Computed values

the transition state in the aqueous cleavage of the In-N bond of In(NH2)2(NH3)-NHIn(NH2)2(NH3) (a cluster model of InN) by acid hydrolysis with H3O⁺, 3 further explicit waters, etchant at 1 mol/L, hydrolysis; at this point: In-N breaks by B3LYP-D4/C-PCM → indium–nitrogen separation along the bond to the leaving group 3.199 Å, imag. freq. (abs. value) 115 1/cm